Computed values

Formula; Space group; Case; Functional; Remark; Result
SnNiPdZr; No. 216; point defect V_{Sn}^{0}, 32-site supercell; DFT (PBEsol); -; near-Fermi-level density of states (DOS, window half-width ≈ 0.4 eV) 0.517 states/eV per atom
ZnSc2La; No. 123; point defect Lu_{Sc}, on 1 of 16 sublattice sites; HSEsol; -; near-Fermi-level density of states (DOS, window half-width ≈ 0.4 eV) 0.825 states/eV per atom
Au5Cr3; No. 65; -; r²SCAN+rVV10; not the ground state; "near-Fermi-level density of states (DOS, window half-width ≈ 0.4 eV) 0.579 states/eV per atom; spin polarisation near the Fermi level 44.74 %; largest local spin magnetic moment μ_spin 3.966 μ_B"
A15 IrV3; -; point defect Ge_{Ir}, on 1 of 8 sublattice sites; r²SCAN+SOC; -; near-Fermi-level density of states (DOS, window half-width ≈ 0.4 eV) 0.773 states/eV per atom
BiZnPd6; No. 123; point defect Pb_{Bi}, on 1 of 4 sublattice sites; optB88-vdW; -; near-Fermi-level density of states (DOS, window half-width ≈ 0.4 eV) 0.711 states/eV per atom
Sn2Ni2ScLa; No. 164; -; DFT (PBEsol); -; "near-Fermi-level density of states (DOS, window half-width ≈ 0.4 eV) 0.621 states/eV per atom; shear modulus (VRH average) 48.43 GPa; polycrystalline Young's modulus (Hill) 124.3 GPa; C11 183.7 GPa; C12 89.63 GPa; C13 50.41 GPa"
Sc5Sb4Bi; No. 71; -; MS-PBEl; -; near-Fermi-level density of states (DOS, window half-width ≈ 0.4 eV) 0.185 states/eV per atom
Ca8BiSb5; I-4; Sn substituting for Sb (site 1 of 2), 1 in 10; SCAN; -; near-Fermi-level density of states (DOS, window half-width ≈ 0.4 eV) 0.494 states/eV per atom